DFT results

formula; system; theory; remark; stable charge state for E_F from E_V to E_C in Si0.75Ge0.25 [e]
La on Si's site near the interface of SiO2 on Si0.75Ge0.25(001) strained to Si; distance to interface 1 = 1.7 Å, in a-SiO2, O coordination number 4; HSE; "one site in one model; shallow levels aren't counted"; -1